Calculated properties

AlZn5Cu6(0 1 0) [No. 65], 12.6 Å thick film by PET-MAD-S 1.6 (machine-learned potential) -> surface energy 1.35 J/m2
Au8Co(1 0 0) [No. 139], 13.0 Å thick film by DFT (r2SCAN) (remark: not the ground state; doubtful: the reference from which the result counts may be unsound) -> surface energy 1.05 J/m2
AlRu4Ta2Ti(11-20) [No. 166], 8.7 Å thick film by hybrid DFT (HSE06) (remark: doubtful: it includes the strain energy of another functional's geometry) -> surface energy 2.77 J/m2
AuPt(10-10) [No. 194], 12.1 Å thick film by DFT (r2SCAN) -> surface energy 1.08 J/m2
Ca2Ni2Zn [Immm], (100) surface, 6.1 Å film by r2SCAN+rVV10 -> surface energy 1.18 J/m2
HgSnSe [P3m1], (11-20) surface, 10.3 Å film by rSCAN (remark: doubtful: it includes the strain energy of another functional's geometry) -> surface energy 0.17 J/m2
RuCrMo2N4(11-20) [No. 156], 7.0 Å thick film by DFT (LDA) (remark: doubtful: it includes the strain energy of another functional's geometry) -> surface energy 2.61 J/m2
IrPTe(0 0 1) [No. 14], 12.1 Å thick film by DFT (r2SCAN) -> surface energy 1.04 J/m2